Cd2Hg2ZnSe5 (space group I-4m2), (100) surface, 4.2 Å film
functional: PBEsol
valence band maximum below the vacuum level: 5.39 eV

Ta2NbW2Mo2 (space group Amm2)
functional: HSE06
mean atomic volume: 16.5 Å³/atom